{"compound": "ZnInGaO4 (indium gallium zinc oxide)", "space_group": "R3m", "system": "Pb replacing Zn (Pb_Zn), ordered cell, q = +2, no phonon-electron scattering, n_def = 1e20 cm⁻³, isotropic average", "method": "r²SCAN + T-matrix and Boltzmann transport", "remark": "this method missed its lab check on dopants that give free carriers; the defect's scattering is probably a little low; the real, disordered material conducts heat much less well; probably a little high, from the phonon mesh", "relative decrease in lattice thermal conductivity κL at 300 K [%]": 32, "additional thermal resistivity at 300 K [m K/kW]": 19}
{"compound": "a-Si2N2O slab carrying 1.7 NH2, 3.4 OH and 3.4 NH per nm² of surface", "system": "etch step (*N)(*O)2SiF + HF(g) + H2O(g) → (*N)(*O)SiF2 + *OH + H2O(g) (HF breaking the Si-O back bond, with H2O as the proton's relay), Si centre, starting bond lengths Si–F 1.59 Å, Si–O 1.62 Å, Si–O 1.62 Å, Si–N 1.70 Å, 1.62 Å bond cleaved, surface area per cell 1.18 nm²", "method": "r²SCAN+rVV10", "remark": "this method missed its lab check on barriers; a higher saddle may lie on the way; a lower path may exist; its edge-sharing tetrahedra may be unusually reactive; one patch of a glass that a learned potential made; one site of one small amorphous model; the surface is metastable, as it has a lower form", "E_act (adsorbed reactants → TS) [eV]": 2.16, "energy of the transition state with respect to the infinitely separated reactants [eV]": 0.60, "activation energy of the reverse reaction starting from the adsorbed products [eV]": 1.47}
{"compound": "interstitial O near the Si(111)/SiO2 interface", "system": "0.6 Å from interface 1 into the Si, q = 0: bonded to 2 Si, q = -2: bonded to 2 Si", "method": "HSE06", "remark": "one site in one model; one charge is only metastable; its depth differs with its charge; this method missed its lab check; includes rebonding", "configuration coordinate displacement ΔQ for the 0/-2 transition [amu^½ Å]": 10.0}
{"compound": "gas-phase dissociative ionization e⁻ + Pd(NH2)(hfac) → Pd(hfac)⁺ + NH2 + 2 e⁻", "system": "hfac: hexafluoroacetylacetonato", "method": "PBE0-D3(BJ)//ωB97X-D3(BJ)", "remark": "not checked against measurements", "thermochemical threshold at 0 K [eV]": 10.72}
{"compound": "pre-reaction complex of the gas-phase ligand exchange WH(O)Cl3 + BH3 → WH2(O)Cl2 + BH2Cl", "system": "multiplicity = 1", "method": "PW6B95-D3(BJ)//ωB97X-D3(BJ)", "remark": "not checked against measurements", "enthalpy relative to the separated reactants at 298 K [kJ mol⁻¹]": -89.9}
{"compound": "Ta2AlC", "space_group": "P63/mmc", "system": "Cl migration by the interstitial mechanism, in the fastest direction, within the (001) plane, under 1 bar of Cl2, as if the solution stayed dilute and no compound formed", "method": "RPBE + harmonic transition-state theory on rescaled r²SCAN geometries and vibrations", "remark": "not checked against measurements", "log₁₀ of the permeability Φ (atoms m⁻¹ s⁻¹) at 100 °C": -46.4, "log₁₀ of the permeability Φ (atoms m⁻¹ s⁻¹) at 400 °C": -17.8, "log₁₀ of the permeability Φ (atoms m⁻¹ s⁻¹) at 800 °C": -4.5}
{"compound": "pristine Mo(110) slab", "system": "band of the C-O stretch of O bonded to C and two Mo (the higher in wavenumber of 2 such; one mode per cell) at the reacting site after the step W(CO)6 → W(CO)5* + CO*, cell area 1.1 nm²", "method": "r²SCAN+rVV10", "remark": "the product may have lower forms", "d_avg of the bonds involved in the stretching mode [Å]": 1.270, "Cartesian IFC between the bonded atoms in the bond direction [eV/Å²]": 42.4}
{"compound": "β-Si3N4(0001) surface with 6.0 NH2/nm² and 6.0 NH/nm²", "system": "reaction N-H* + Sb(NMe2)3 → N-Sb(NMe2)2* + HNMe2 (first ligand exchange), 1.50 nm² surface cell", "method": "HSE06-D3(BJ)//r²SCAN+rVV10", "remark": "not checked against measurements; includes a rearrangement after desorption", "desorption energy of the gaseous product [eV]": -0.48}